DFT results

Compound  Space group  System  Functional  Mean atomic volume [Å³/atom]
Rb2CdZnF6  Fm-3m  -  hybrid DFT (HSE06)  15.7
InGa₂P₃  Cmc2₁  -2.4% equibiaxial strain in (100)  GFN1-xTB (tight binding)  22.7